{"formula": "rutile GeO2", "sg": "P42/mnm", "case": "+2% uniaxial strain along [001], other dimensions held", "xc": "GW (G0W0@PBE)", "calculated smallest valence-to-conduction band gap at the same k-point [eV]": 2.842, "experiment": "unstrained GeO2 (rutile, P42/mnm): band gap 4.68 eV"}
{"formula": "MgO2Sn", "sg": "P4mm, tetragonal", "case": "at 4 GPa", "xc": "PBE+D3(BJ)", "calculated smallest valence-to-conduction band gap at the same k-point [eV]": 1.649}
{"formula": "Al5PAs4", "sg": "I-4", "case": "-4.5% biaxial strain in the (001) plane", "xc": "PBEsol", "calculated smallest valence-to-conduction band gap at the same k-point [eV]": 1.244}
{"formula": "Na2CaOF2", "sg": "P4/mmm", "case": "+1% uniaxial strain along [001]", "xc": "HSE06@PBE", "calculated smallest valence-to-conduction band gap at the same k-point [eV]": 3.788}